With r2SCAN, we obtain for La2AgAu3 in Fmmm a cell volume per atom of 24.4 Å3/atom.
With r2SCAN, we obtain for TiHfLi4O6 in C2 a cell volume per atom of 9.5 Å3/atom.